At the DFT-r2SCAN level, a sheet of vanadium(III) chloride (remark: not the ground state) shows a largest spin moment on one atom of 1.889 μB. According to DFT-PBE, MnO6SnTi2 (R3, no. 146) (+2% biaxial strain in the (0001) plane, other dimensions held) has a largest spin moment on one atom of 4.409 μB. According to r²SCAN+rVV10, CeRuPO (P4/nmm) (at 20 GPa) has a largest spin moment on one atom of 0.510 μB. At the PBE+U level, GdOsB4 (Pbam) shows a largest spin moment on one atom of 6.860 μB. According to SCAN, CuF4Na2 (P2_1/c, no. 14) (+1% uniaxial strain along [010]) has a largest spin moment on one atom of 0.775 μB. At the LAK level, AuNi2 (I4/mmm) (spins alternating (100) planes) shows a largest spin moment on one atom of 0.429 μB. According to DFT-PBEsol, HfV3O8 (Pmmm) (+4.5% biaxial strain in the (001) plane, other dimensions held) has a largest spin moment on one atom of 1.151 μB and a mean in-plane stress, positive in tension of 21.51 GPa. At the PBE+U level, Na2ZnFeF7 (Ima2) shows a largest spin moment on one atom of 4.430 μB. At the DFT-r2SCAN level, HfMoO8Zr2 (Pmm2, no. 25) shows a largest spin moment on one atom of 1.781 μB. According to DFT-PBE, Mn2O6SnTi (R3, no. 146) (on the lattice of Mn2ZrSnO6) has a largest spin moment on one atom of 4.396 μB. At the RPBE level, H6LiSrTi (F-43m, no. 216) (-2% uniaxial strain along [111]) shows a largest spin moment on one atom of 0.729 μB. According to DFT-r2SCAN, NiO10P2Pt2 (P2_1/c, no. 14) has a largest spin moment on one atom of 1.680 μB. According to DFT-r2SCAN, Na6TiVO7 (Pc) has a largest spin moment on one atom of 0.890 μB. At the DFT-PBEsol level, Al2EuIn2 (Imm2, no. 44) shows a largest spin moment on one atom of 6.597 μB. At the DFT-PBE level, B2CoMn4P (I4/mcm, no. 140) shows a largest spin moment on one atom of 2.100 μB. At the PBE+U level, CrNaO5V (Pmn2_1, no. 31) shows a largest spin moment on one atom of 1.190 μB.